DFT results

| compound | space group | functional | remark | result |
|---|---|---|---|---|
| In3GaP4 | I-43m | DFT (LDA) | without LO-TO splitting | highest optical phonon frequency at Γ 309 cm⁻¹ |
| In3AlSb2As2 | R3m | PET-MAD-S 1.6 (machine-learned potential) | - | Hill shear modulus 24.59 GPa; Young's modulus E in the Hill approximation 63.48 GPa; second-order elastic constant C11 85.30 GPa; second-order elastic constant C12 33.55 GPa; second-order elastic constant C13 29.42 GPa; second-order elastic constant C33 100.9 GPa |